DFT results

Pb2Cd2SSe3 (P3m1) by GLLB-SC → directional harmonic mean hole mass ⟨1/m_h*⟩⁻¹ 0.643 m₀
C6I6 (P2_1/c), -2.25% biaxial strain in the (001) plane, other dimensions held by r2SCAN+D3(BJ)-ATM → directional harmonic mean hole mass ⟨1/m_h*⟩⁻¹ 1.176 m₀, strain energy per atom 2.719 meV per atom, average of the two in-plane principal stresses (tension taken as positive) -0.837 GPa
KSrHgSb (P-43m) by PBEsol → directional harmonic mean hole mass ⟨1/m_h*⟩⁻¹ 0.358 m₀, shear modulus (VRH average) 17.43 GPa, modulus of elasticity (Hill average) 42.17 GPa, elastic stiffness coefficient c11 45.31 GPa, elastic stiffness coefficient c12 13.65 GPa
CdZnSSe (R3m), +1.12% shear strain between [1-100] and [0001] by PBEsol → directional harmonic mean hole mass ⟨1/m_h*⟩⁻¹ 0.275 m₀, strain energy per atom 0.157 meV per atom, shear component of the stress tensor 0.194 GPa
InAl3P2SbAs (Cm), +1% biaxial strain in the (100) plane by PBEsol → directional harmonic mean hole mass ⟨1/m_h*⟩⁻¹ 0.219 m₀, strain energy per atom 2.032 meV per atom, average of the two in-plane principal stresses (tension taken as positive) 1.433 GPa
C2N4O4S3 (C2/c), at 1.5 GPa by optB88-vdW → directional harmonic mean hole mass ⟨1/m_h*⟩⁻¹ 3.171 m₀
Ag2CdSiS2Se2 (C2) by r2SCAN → directional harmonic mean hole mass ⟨1/m_h*⟩⁻¹ 1.019 m₀
HfS2 (Pca2_1) by PBEsol → directional harmonic mean hole mass ⟨1/m_h*⟩⁻¹ 0.343 m₀
In6PAs5 (R3) by r2SCAN (remark: doubtful: the gap is so narrow that the bands may be inverted) → directional harmonic mean hole mass ⟨1/m_h*⟩⁻¹ 0.065 m₀
Ag3GeF7 (R3m), +1.5% uniaxial strain along [11-20] by r2SCAN (remark: doubtful) → directional harmonic mean hole mass ⟨1/m_h*⟩⁻¹ 6.965 m₀
Sn5Ge3O8 (P4mm), +0.75% biaxial strain in the (001) plane by rev-vdW-DF2 → directional harmonic mean hole mass ⟨1/m_h*⟩⁻¹ 2.363 m₀, strain energy per atom 0.862 meV per atom, average of the two in-plane principal stresses (tension taken as positive) 1.279 GPa
Mg2Cu4SiGeS6Se2 (Cm), at 20 GPa by OFR2 → directional harmonic mean hole mass ⟨1/m_h*⟩⁻¹ 0.579 m₀
C6H4F4Br2N2 (P-1), on the lattice of C6H4F4I2N2 by HSE06+D3 (remark: doubtful) → directional harmonic mean hole mass ⟨1/m_h*⟩⁻¹ 2.994 m₀
C14H4S12 (P-1), +1.2% biaxial strain in the (010) plane by rVV10 (remark: doubtful) → directional harmonic mean hole mass ⟨1/m_h*⟩⁻¹ 1.653 m₀
Sc4Se3Te3 (R-3m) by mTASK → directional harmonic mean hole mass ⟨1/m_h*⟩⁻¹ 0.397 m₀
C9H10As2 (P21) by LDA → directional harmonic mean hole mass ⟨1/m_h*⟩⁻¹ 4.719 m₀
Ba2Au2Te2Se (C2/m) by PBEsol → directional harmonic mean hole mass ⟨1/m_h*⟩⁻¹ 0.135 m₀
Rh2O3(II)-type In2O3, +1.2% shear strain between [001] and [010] by TPSS (remark: doubtful) → directional harmonic mean hole mass ⟨1/m_h*⟩⁻¹ 1.963 m₀
Sn3Br2I4 (P-3m1) by r2SCAN+rVV10 → directional harmonic mean hole mass ⟨1/m_h*⟩⁻¹ 3.171 m₀
Mg2SeS (P-4m2), -2% uniaxial strain along [100] by PBEsol+D3(BJ) (remark: doubtful) → directional harmonic mean hole mass ⟨1/m_h*⟩⁻¹ 0.578 m₀
Mg2Al2S2Se3 (P-3m1) by r2SCAN+D3(BJ) → directional harmonic mean hole mass ⟨1/m_h*⟩⁻¹ 0.584 m₀
SrMg2P2 (I4/mmm) by LDA → directional harmonic mean hole mass ⟨1/m_h*⟩⁻¹ 0.486 m₀
Cd2Ge3O8 (C2/m), +1.2% uniaxial strain along [100] by PBEsol (remark: doubtful) → directional harmonic mean hole mass ⟨1/m_h*⟩⁻¹ 1.851 m₀
Sc2GeS4 (Fd-3m) by mBJ → directional harmonic mean hole mass ⟨1/m_h*⟩⁻¹ 0.553 m₀
GeBiSbTe4, sheet by PBEsol → directional harmonic mean hole mass ⟨1/m_h*⟩⁻¹ 0.533 m₀
Ca3SnF2 (Cmcm), at 1.5 GPa by SG4 (remark: doubtful) → directional harmonic mean hole mass ⟨1/m_h*⟩⁻¹ 1.801 m₀
MgAlInHfO6 (R3) by HSE06 (remark: doubtful) → directional harmonic mean hole mass ⟨1/m_h*⟩⁻¹ 3.424 m₀
Sb4TeSe3Cl4 (P3m1), on the lattice of Sb4TeSe3Br4 by r2SCAN+D3(BJ) → directional harmonic mean hole mass ⟨1/m_h*⟩⁻¹ 1.113 m₀
BaCaMo2O8 (I-4) by HSE06 (remark: doubtful) → directional harmonic mean hole mass ⟨1/m_h*⟩⁻¹ 2.471 m₀
ScAl4N5 (Immm), -1.2% biaxial strain in the (001) plane by r2SCAN → directional harmonic mean hole mass ⟨1/m_h*⟩⁻¹ 0.512 m₀, median energy of optical transitions 9.207 eV, strain energy per atom 5.434 meV per atom, average of the two in-plane principal stresses (tension taken as positive) -7.952 GPa
Al7P3As3Sb (Imm2) by PBEsol (remark: doubtful) → directional harmonic mean hole mass ⟨1/m_h*⟩⁻¹ 0.385 m₀
tetragonal CaTiO3 (I4/mcm) by HSE06 (remark: doubtful) → directional harmonic mean hole mass ⟨1/m_h*⟩⁻¹ 1.724 m₀